Calculated properties

Hg<sub>2</sub>La [#191] | r2SCAN+D4 | net spin moment: 0.08 μ_B/atom
calcium-ferrite-type CaGa<sub>2</sub>O<sub>4</sub> | r2SCAN+rVV10 | net spin moment: 0.00 μ_B/atom
2H-CuO<sub>2</sub>Sc | r2SCANh | net spin moment: 0.00 μ_B/atom
Cu<sub>3</sub>F<sub>2</sub>O<sub>6</sub>Se<sub>2</sub> [#12] | r2SCAN+U+rVV10 | net spin moment: 0.00 μ_B/atom
ordered Mg<sub>0.5</sub>Zn<sub>0.5</sub>GeAs<sub>2</sub> [#82] | r2SCAN+rVV10 | net spin moment: 0.00 μ_B/atom
Ho<sub>2</sub>Mg<sub>3</sub>Ni<sub>2</sub> [#65] | r2SCAN (remark: 4f moments left out) | net spin moment: 0.00 μ_B/atom
BiOSc<sub>2</sub> [#129] | r2SCAN+rVV10 | net spin moment: 0.00 μ_B/atom
Mg<sub>2</sub>O<sub>12</sub>Zr<sub>5</sub> [#2] | r2SCAN | net spin moment: 0.00 μ_B/atom
Nb<sub>3</sub>Ti<sub>2</sub> [#139] | r2SCAN | net spin moment: 0.00 μ_B/atom
Nb3S2 [I4/mmm] | vdW-DF-cx | net spin moment: 0.00 μ_B/atom
spinel MgSc<sub>2</sub>Se<sub>4</sub> | r2SCAN | net spin moment: 0.00 μ_B/atom
B<sub>2</sub>TaW [#38] | r2SCAN | net spin moment: 0.00 μ_B/atom
CdLiO<sub>4</sub>P [#33] | r2SCAN | net spin moment: 0.00 μ_B/atom
Pd<sub>2</sub>Se<sub>3</sub> [#60] | r2SCAN+rVV10 | net spin moment: 0.00 μ_B/atom
As<sub>2</sub>O<sub>9</sub>Zn<sub>4</sub> [#14] | r2SCANh | net spin moment: 0.00 μ_B/atom
InS<sub>3</sub>Sc [#141] | HSE06 | net spin moment: 0.00 μ_B/atom
Ba<sub>5</sub>O<sub>6</sub>Sr [#12] | HSE06 | net spin moment: 0.00 μ_B/atom
Hf6IrSb2 [P-62m] | r2SCAN | net spin moment: 0.00 μ_B/atom
S<sub>4</sub>SnZn<sub>2</sub> [#82] | HSE06 | net spin moment: 0.00 μ_B/atom
CaAu2S2 [I41/amd] | HSE06 | net spin moment: 0.00 μ_B/atom
CdMg<sub>2</sub>S<sub>3</sub> [#164] | r2SCAN+rVV10 | net spin moment: 0.00 μ_B/atom
CuInS<sub>4</sub>Sn [#74] | r2SCAN | net spin moment: 0.00 μ_B/atom
Si<sub>6</sub>TiW<sub>2</sub> [#139] | r2SCAN | net spin moment: 0.00 μ_B/atom
La2RhZn16 [R3m] | r2SCAN | net spin moment: 0.00 μ_B/atom